formula & symmetry & case & method & remark & result \\
\hline
AlInO3 & P63/mmc, no. 194 & (10-10) surface, slab thickness = 11.3 Å & DFT (PBE) & doubtful: it includes the strain energy of another functional's geometry & surface energy 0.9 J/m2 \\
Ti3CuAl2 & P2/m, no. 10 & - & DFT-LDA & - & net magnetic moment 0.0 μB/atom \\